AgCu4La5 (space group P4/mmm, tetragonal) was studied in r²SCAN, where its Bader partial charge averaged over La sites equals 1.22 e, its Bader partial charge averaged over Cu sites equals -1.23 e and its Bader partial charge averaged over Ag sites equals -1.20 e.
Au2CLa8 (space group C2/m, monoclinic) was studied in r²SCAN, where its Bader partial charge averaged over La sites equals 0.72 e, its Bader partial charge averaged over Au sites equals -1.87 e and its Bader partial charge averaged over C sites equals -2.02 e.
Within r²SCAN, Mg3Au2In (space group Pmc21) is found to have a Bader partial charge averaged over Mg sites of 1.55 e, a Bader partial charge averaged over Au sites of -2.40 e and a Bader partial charge averaged over In sites of 0.16 e.
Within r²SCAN, Pd2ScZr2 (space group P4/mbm, tetragonal) is found to have a Bader partial charge averaged over Sc sites of 1.19 e, a Bader partial charge averaged over Zr sites of 1.32 e and a Bader partial charge averaged over Pd sites of -1.92 e.